DFT results

triclinic FeNi$_3$La$_4$O$_{12}$ (P$\bar{1}$) by HSE => computed energy gap for one spin direction 3.83 eV
rhombohedral HfInS$_2$ (R$\bar{3}$m) by r²SCAN => wavelength of the reflectance dip 520 nm, R$_{min}$ at the reflectivity dip 21 %
Cr2GeO4F2 (Pnma) by r2SCAN+U shifted to the HSE06 gap => long-wavelength refractive index 1.84, ε$_∞$ 3.40, real refractive index (589 nm) 1.87, birefringence in the long-wavelength limit 0.060, birefringence Δn at 589 nm 0.065, V$_d$ 41
monoclinic Au$_2$Cs$_4$HBr (P2/m) by HSE => computed band gap 2.87 eV
monoclinic AuFe$_2$Sc$_8$ (C2/m) by r²SCAN => largest spin magnetic moment in an atom-centered sphere 1.94 Bohr magnetons
hexagonal In$_3$RhMg$_3$Ge$_2$ (P$\bar{6}$2m) by r²SCAN => atomic volume 20.2 Å3/atom
tetragonal NiCs$_3$Cl$_7$ (P4/mbm) by r2SCAN+U+rVV10 => convex hull distance ΔE$_{hull}$ 97 meV atom⁻¹, density 3.56 g/cm^3
Rb2KRhCl6 (P-3m1) by r2SCAN+rVV10 => convex hull distance ΔE$_{hull}$ 28 meV atom⁻¹, cohesive energy E$_c$ 3.39 eV atom⁻¹, density 2.78 g/cm^3